Simulation summary

compound & system & theory & remark & energy of the segregated solute minus that of the solute on a substitutional site in bulk CoSi$_{2}$ [eV] \\
\hline
substitutional Zn on the Si site at the Si-terminated CoSi$_{2}$(111)/Ta-terminated WC-type TaN(0001) coincidence interface & solute at the most open of the Si sites, 0.86 nm² of interface per solute, matching 7:12 surface unit cells, rotated 10.9°, TaN at -2.2% and -2.2% strain & r2SCAN & not checked against measurements; an idealized interface, with no sites tried inside the TaN & 0.35 \\
Al on a Si site at the Si-terminated CoSi$_{2}$(111)/bcc Ta(110) coincidence interface & substitutional solute, most open Si site, 1.22 nm² of interface per solute atom, 5:8 commensurate surface cells, in-plane rotation 24.7°, tantalum strained 0.5% and -1.5% & r2SCAN & not checked against measurements; an idealized interface, with no sites tried inside the Ta & 0.39 \\